Computed values

| formula | space group | theory | volume [Å³/atom] |
|---|---|---|---|
| niobium ruthenium telluride (Nb$_{2}$RuTe$_{4}$) | No. 12 | r2SCAN meta-GGA | 23 |